Computed values

We ran r2SCAN + harmonic transition-state theory on N_i migration in iridium(IV) oxide (IrO2) (space group P4_2/mnm) (N_O at rest (O ejected), p(N2) = 1 bar, infinite dilution, compound formation suppressed) (remark: not checked against measurements) and found that its log10 permeability in atoms/(m·s) at 100 °C is -68.7, its log10 permeability in atoms/(m·s) at 400 °C is -29.9 and its log10 permeability in atoms/(m·s) at 800 °C is -11.8.